formula & symmetry & system & theory & remark & result & experiment \\
\hline
RuZrN2 & R-3m, rhombohedral & - & PBE & - & volume 10.6 Å³/atom & - \\
Mg2Cd4S3Se3 & P-3m1, trigonal & neutral point defect V_Se (site 2 of 2), 36-atom supercell, elemental reference states & PET-OMat-S (machine-learned potential) & - & formation energy 1.83 eV & - \\
MoH & P42/mmc & - & PBEsol & - & density of states within about 0.4 eV of the Fermi level 0.550 states/eV per atom & - \\
C11b Al2Fe & - & point defect Sn_Al, on 1 of 18 sublattice sites & PET-OMat-S (machine-learned potential) & - & substitution energy 1.74 eV & - \\
Rb2S & Pnma & (010) surface, 7.6 Å film & PBEsol & - & surface energy 0.27 J/m2 & - \\
ordered Sn0.5Si0.5O2(010) surface & Cmmm, orthorhombic & 6.5 Å thick & r2SCAN & - & electron affinity 5.87 eV & - \\
WCd2ZnN4 & Pc, monoclinic & - & PET-OMat-S (machine-learned potential) & - & volume 14.7 Å³/atom & - \\
WSnO5 & Pmc21, orthorhombic & - & r2SCAN & - & formation energy -1.95 eV/atom & - \\
cubic SbNa3(110) surface & - & 10.7 Å thick & AM05 & - & ionization potential 2.72 eV & SbNa3 (P63/mmc): ionisation energy = 3.1 eV (film, photoelectric threshold energy, photoemission threshold) \\
magnesium dicarbide & I4/mmm, tetragonal & point defect N_C, on 1 of 16 sublattice sites & mBJ & - & calculated widest gap near the Fermi level 2.602 eV; calculated gap between filled and empty levels 0.000 eV & - \\
TiRuIr2O8 & Pmmm & neutral Ru-on-Ir antisite (site 2 of 2), 24-atom cell & PBE & - & mean outward shift of the defect site's first shell of neighbours -0.006 Å; largest shift of a host atom 0.022 Å & - \\
Os2Hf & P63/mmc, hexagonal & point defect Zr_Hf, on 1 of 12 sublattice sites & PW91 & - & density of states within about 0.4 eV of the Fermi level 0.896 states/eV per atom & - \\
Al2Ga4PN5 & C2, monoclinic & - & PBEsol & - & formation energy -0.64 eV/atom & - \\
monoclinic silver(I) carbonate(001) surface & - & 4.9 Å thick & PBEsol & - & electron affinity 4.34 eV & - \\
CuPt & C2/m, monoclinic & - & PET-MAD-S 1.6 (machine-learned potential) & - & volume 13.6 Å³/atom & - \\
NbTiCN & P4/mmm, tetragonal & neutral point defect Ti_Nb, 32-atom supercell, elemental reference states & PET-OMat-S (machine-learned potential) & - & formation energy -1.22 eV & - \\
AlInS3 & R3c, rhombohedral & - & PBE & - & lattice constant a 6.366 Å; lattice constant c 17.02 Å; density 3.969 g/cm³; mean distance to the nearest neighbour 2.445 Å; shortest distance between two atoms 2.417 Å & - \\
SrI2 & Pnma & - & PBE & - & calculated band gap 3.83 eV & - \\
rock-salt thallous bromide(110) surface & - & 18.6 Å thick & PBEsol & - & electron affinity 3.08 eV & - \\
CdLi2Na4Br8 & I4/mmm, tetragonal & - & PBE+D3(BJ) & - & electron effective mass 0.39 m_e & - \\
Mg2CaS3O12 & P63/m, hexagonal & - & r2SCAN & - & calculated band gap 6.64 eV & - \\
HfSSe & P-3m1, trigonal & 2D form, 2-layer stack & PBE0@PBE & doubtful & ionization potential 6.48 eV & - \\
ordered Sn0.375Si0.625 & R3m, rhombohedral & point defect P_Si (site 4 of 5), doped at 1 in 20, biaxially strained by +1.6% in the (0001) plane & LDA & - & substitution energy 0.22 eV & - \\
beta-trisilicon tetranitride(0001) surface & P63/m, hexagonal & 7.3 Å thick & LAK & - & electron affinity 3.52 eV & Si3N4 (amorphous): electron affinity = 2 eV \\
ordered AlP0.5Sb0.5 & Cm, monoclinic & - & PET-MAD-S 1.6 (machine-learned potential) & - & volume 24.6 Å³/atom & - \\
ordered Ga0.8Al0.2P & Imm2, orthorhombic & - & PBE0@PBE & - & calculated smallest direct gap 3.073 eV & - \\
ReWS4 & Cm, monoclinic & 2D form, 2-layer stack & optB88-vdW & - & work function 4.50 eV & - \\
iridium(001) surface & - & 7.7 Å thick & r2SCAN & - & density of states within about 0.2 eV of the Fermi level 1.419 states/eV per atom & - \\
rock-salt lead(II) telluride(110) surface & - & 11.4 Å thick & PBEsol & - & surface energy 0.43 J/m2 & - \\
α-rhodium sesquioxide(0001) surface & - & 7.0 Å thick & HSE06 & doubtful: the step to a band edge, which was taken from another method's bands, may not hold here & calculated band gap 1.73 eV & bulk Rh2O3 (I, R-3c): band gap = 1.4 eV \\
Au & Fm-3m & Co substituting for Au, 1 in 27 & r²SCAN+rVV10 & - & density of states within about 0.4 eV of the Fermi level 0.474 states/eV per atom; spin polarisation near the Fermi level -33.60 %; net spin moment of the cell 2.321 μB; largest spin moment on one atom 2.137 μB & - \\
Zn2SrN2(11-20) surface & P-3m1, trigonal & 7.1 Å thick & r2SCAN & - & mean distance to the nearest neighbour 2.136 Å; distance between the film's outermost nuclei 5.630 Å; shortest distance between two atoms 2.005 Å & - \\